Crystal & System & Functional & Remark & Result & measured \\
\hline
aqueous In-O scission with HF2⁻ as the etching species (In(OH)2(H2O)-OIn(OH)2(H2O) cluster for In2O3) & pathway with the entering group first bound to the metal, at 1 M etchant with 3 more explicit waters & ωB97M-V/C-PCM//B3LYP-D4 & this method missed its lab check; the change with temperature is unreliable; the metal has fewer neighbors than in many solids, so may react far more easily than its film; the metal may hold too few waters; ωB97M-V's barriers on metals are below measured ones; forms with a further bridge, which can be much lower, were left out & log10 of the pseudo-first-order Eyring rate constant per bond in s⁻¹ at 80 °C and 1 mol/L etchant 6.6 & - \\
dichloro(tetramethylethylenediamine)cobalt adsorbed on α-cristobalite SiO2(101) with 4.9 single silanols per nm² & adsorbed without dissociation, 0.61/nm² & HSE06-D3//r2SCAN+rVV10 & the same calculation in r2SCAN+rVV10 missed its lab check & adsorption energy E_ads (negative = exothermic) -1.37 eV & - \\
a-In–Ga–Zn–O with cation ratio In:Ga:Zn = 1:3:6 & Zn atom (neighbours O at 1.87, 1.96 and 1.98 Å; nearest metal Ga at 3.02 Å; 1.94 Å from the defect) with the most spin in its sphere at an O vacancy (charge +1; the missing O was bonded to 1 In, 2 Ga and 1 Zn; nearest metals Ga at 1.7 Å, Zn at 1.9 Å, In at 2.5 Å, Ga at 2.7 Å and Ga at 3.0 Å) & LAK on r2SCAN geometries & not checked against measurements; a learned potential made the glass; it may ionize in a larger cell; the isotropic part lacks core polarization; this form is never the stable one in HSE06 & isotropic ⁶⁷Zn hyperfine coupling constant 237 MHz; principal ⁶⁷Zn hyperfine coupling constant of smallest magnitude 228 MHz; intermediate-magnitude principal component of the zinc-67 hyperfine interaction 229 MHz; largest-magnitude principal value of the ⁶⁷Zn hyperfine tensor 254 MHz & - \\
gas-phase ion-pair formation e⁻ + SiF2(NHMe) → SiF2⁻ + NHMe⁺ (rearranged) + e⁻ & - & B2GP-PLYP-D3(BJ)//ωB97X-D3(BJ) & not checked against measurements & thermodynamic threshold (T = 0 K) 8.01 eV & - \\
isolated neutral Nb–Tc diatomic system & lowest electronic state found, classical scattering, repulsive part of the potential, vs. center-of-mass energy & scalar-relativistic ωB97M-V & not checked against measurements & momentum-transfer cross section at 100 eV 4.31 Å²; momentum-transfer cross section at 300 eV 2.95 Å²; momentum-transfer cross section at 1000 eV 1.74 Å²; momentum-transfer cross section at 3000 eV 0.916 Å² & - \\
O-covered Mo(110) (0.50 ML, threefold sites, 2×1) & F atom (bonded to Mo; F-Mo 1.84 Å; one of 2 alike) of intact adsorbed MoF6, at a coverage of 0.89/nm² & r2SCAN ΔSCF on r2SCAN+rVV10 geometries & its lab check passed, but had no case like this; partly dissociated, with a bond stretched by over 18%; at best metastable, as a reacted form is lower; a bond of the surface opens & Fermi-referenced F 1s XPS binding energy calibrated to a single measured peak 683.58 eV & - \\
gaseous ZrCl2(OMe)⁻ & singlet, anion of: dichloro(methoxo)zirconium & ωB97X-D3(BJ) & - & centre-to-ligand Zr–Cl distance 2.414 angstrom; Zr–O separation 1.924 angstrom; Cl–Zr–Cl interatomic angle 126 °; angle subtended at Zr by Cl and O 117 ° & - \\
MgO & boron-on-magnesium substitution next to a boron-on-magnesium substitution, most favourable atomic arrangement for each defect charge & DD-r2SCAN & not checked against measurements & ε(0/-) − Ev 7.58 eV; pressure coefficient of the energy separation from the VBM up to the (0/-1) level 49 meV/GPa; shift per unit pressure of the (0/-1) trap depth measured from the conduction band edge, EC − ET 16 meV/GPa & - \\
the reaction CH2CC* → CHCC* + H* on Sc/Si-terminated ScSi(010) (axes c < a < b) & - & optB88-vdW//rev-vdW-DF2 & the same calculation in rev-vdW-DF2 missed its lab check & transition-state energy relative to the adsorbed reactant 1.25 eV & - \\
CH3C(CH3)CH3* on Ru(10-15) & - & rev-vdW-DF2 & - & sum of net atomic Bader charges over the adsorbate -0.09 e; ΔΦ_ads at an area of 1.35 nm² per adsorbate -0.63 eV; highest harmonic vibrational frequency of the adsorbate 3028 cm^-1 & - \\
GaN & arsenic-on-nitrogen substitution, N↑ − N↓ equivalent to 1 μB at q = +1 and 0 μB at q = 0 & DD-r2SCAN & - & ε(+/0) − Ev 0.60 eV; Ec − ε(+/0) 3.09 eV & GaN (P63mc): defect level above the valence band 0.6 eV (for As, donor-like state, approximate value) \\
SiO2 on (001) silicon (model 2) & O atom (bonded to 2 Si at 1.63 to 1.66 Å with an angle of 141°; 2.9 Å from the defect's centre; 0.7 Å into the Si from the interface) at interstitial H (charge 0; spin moment 1 μB; 0.1 Å into the Si from the interface) in a stack & PBEsol ΔSCF on HSE06 geometries & atoms' shifts narrowly missed their lab check; one small model of the interface; the mean of any spin-split line; includes this model's interface dipole & O 1s chemical shift from the average binding energy in the bulk-like region of the amorphous SiO2 in the absence of the defect -1.25 eV & - \\
Ca-Zr co-doped wurtzite AlN with 8.33% Ca and 8.33% Zr on the cation sites & (0001) film, εxx = εyy = +2%, single SQS cell (Al40Ca4Zr4N48), single ferroelectric domain & r2SCAN+rVV10 & not checked against measurements & 33 component of the piezoelectric stress tensor e 2.23 C/m2; 31 component of the piezoelectric stress tensor e -0.54 C/m2; 15 component of the piezoelectric stress tensor e -0.22 C/m2; e31,f piezoelectric coefficient of a substrate-clamped film -1.57 C/m2 & - \\
gas-phase ion-pair formation e⁻ + GaMe(vinyl) → GaMe⁺ + C2H3⁻ + e⁻ & - & ωB97M-V//ωB97X-D3(BJ) & not checked against measurements & thermodynamic threshold (T = 0 K) 8.83 eV & - \\
elementary step *Si3H8 → *SiH3SiHSiH3 + *H on the Si/Ti-terminated (131) facet of TiSi2 (C54 structure, a < b < c) & - & harmonic transition-state theory on RPBE//rev-vdW-DF2 & it probably has a faster way to split & log₁₀ of the forward rate constant kf (s⁻¹) at 200 °C 12.1; log₁₀ of the forward rate constant kf (s⁻¹) at 300 °C 12.3; log₁₀ of the forward rate constant kf (s⁻¹) at 400 °C 12.5; log10 kb (s⁻¹ per site, unit coverages) at 300 °C 6.8; log10 of the reactive sticking probability at 300 °C -1.4 & - \\
CHCHCHCHC* dissociation to CHCHCCHC* + H* at the (0001) surface of cobalt & - & rev-vdW-DF2 & not checked against measurements & reaction energy relative to isolated adsorbed species, without coadsorbate interactions 0.07 eV & - \\
gas-phase reaction CH3Br → CH2Br + H & - & CCSD(T)//PBE0-D3(BJ) & - & bond dissociation energy at 298 K (as an enthalpy) 420.3 kJ/mol & - \\
gaseous Nb(NtBu)Br⁻ & quartet, anion of: bromo(tert-butylimido)niobium & ωB97X-D3(BJ) & - & zero-point vibrational energy (ZPVE) 3.438 eV & - \\
amorphous-state AlOF & reaction AlCl* + F* + HCl(g) → AlCl2* + HF(g) at a top Al atom (originally bonded to 4 F and 2 O), on a reconstructed surface, cell area 1.39 nm² & r2SCAN+rVV10 & not checked against measurements; a state may be metastable; one site of one small amorphous model & reaction energy of ligand uptake 0.46 eV & - \\
a single Rh adatom on two layers of pseudomorphic Co on Rh(111) & - & PBEsol & the added element's arrangement is assumed & distance to the closest Co atom at the transition state for the easiest surface hop 2.31 angstrom; adatom height at the transition state of the easiest hop, relative to the clean surface's outermost atom 1.49 angstrom; Bader charge at the transition state for the most favourable hop -0.30 e; magnitude of the adatom's Hirshfeld magnetic moment (spin only) at the easiest hop's transition state 1.10 μ_B & - \\
Ge & substitutional nitrogen impurity next to an oxygen interstitial, at the measured lattice, charge +1, atom: Ge with 1 O at 1.76 Å, 1 N at 2.04 Å and 2 Ge at 2.51 Å, 1.8 Å from the defect & r2SCAN ΔSCF & such values missed their lab check; one k-point can split like atoms by about 0.3 eV; less sure, as charge may have moved towards the hole; it made Ge-O's shifts about four times too small & binding-energy shift of the Ge 2p photoemission peak from its position in the defect-free material 1.08 eV & - \\
H-passivated Si(110) & reaction H* + H* → H2(g) (recombinative desorption) at two bonded surface atoms (Si-H and Si-H), lateral cell area of 1.25 nm² & r2SCAN+rVV10 & - & TS distance between the two H atoms that become bonded 1.01 angstrom; TS bond length of the shorter of the two Si–H bonds that are cleaved 1.66 angstrom; TS bond length of the longer of the two Si–H bonds that are cleaved 2.00 angstrom; lower bound on the imaginary vibrational wavenumber of the transition state 991 cm^-1 & - \\
the reactant complex of the gas-phase reaction HfCp2Cl2 + SiH(OSiH3)3 → Hf(Si(OSiH3)3)Cp2Cl + HCl & singlet; second reactant: a molecular model of a hydride; surface modeled: silica & PBE0-D3(BJ)//ωB97X-D3(BJ) & not checked against measurements & enthalpy relative to the separated reactants at 298 K -28.3 kJ/mol & - \\
an N vacancy near the interface of pseudomorphic Al0.5Ga0.5N on GaN(0001) & 6.2 Å into the GaN from interface 2, the N face, (000-1), of GaN against Al0.5Ga0.5N, at a site bonded to 4 Ga & HSE06 & one site in one model; this method missed its lab check & Hubbard U of the defect level, U_eff, with q = +2 as the middle charge state -0.09 eV; Hubbard U of the defect level, U_eff, with q = +1 as the middle charge state 2.71 eV; Hubbard U of the defect level, U_eff, with q = 0 as the middle charge state 0.06 eV & - \\